DFT results

- WNbSTe3, sheet: LDA (remark: doubtful) electron work function 5.06 eV
- GeSb$_2$S$_4$, sheet, on the lattice of GeSb2Se4: vdW-DF2 (remark: doubtful) electron work function 6.63 eV
- CuSe, sheet: PBEsol electron work function 5.63 eV
- ZrSnSe$_4$, sheet: WC electron work function 5.88 eV
- TiSnS$_4$, sheet, -1.2% biaxial strain in its plane: PW91 electron work function 6.35 eV
- Sn$_2$Pt$_2$S$_4$Te$_3$Se, sheet, +4.5% uniaxial strain along a shortest lattice vector: PBEsol (remark: doubtful) electron work function 4.78 eV
- SnTiSe$_4$, sheet, on the lattice of SnGeSe4: RPBE+SOC electron work function 5.56 eV
- ZrSnS$_2$Se$_2$, sheet: PBEsol (remark: doubtful) electron work function 5.97 eV